With DFT-r2SCAN, we obtain for BaSi2 (R-3m) (on the lattice of CaSi2) (remark: doubtful: the cells may differ in a second way, such as a distortion that only some of them made, so their differences needn't come from the stated change) an average nearest-neighbour interatomic distance of 2.583 Å and a mean distance d_avg of the 7 nearest atoms from the Ba site of 3.131 Å.
Calculations on ZnSn2Pb3S6 (P4mm) (at 1 GPa) with DFT-r2SCAN yield an average volume per atom of 24.4 Å3/atom.
With GFN1-xTB (tight binding), we obtain for GeSi2 (Cm) (+0.75% uniaxial strain along [001]) an elastic strain energy of 0.343 meV atom⁻¹ and a σ_uniaxial (tensile > 0) of 0.657 GPa.
Calculations on Al2AsSb (P-4m2) (+2% uniaxial strain along [110]) with DFT-PBE yield a calculated min. direct gap of 0.665 eV.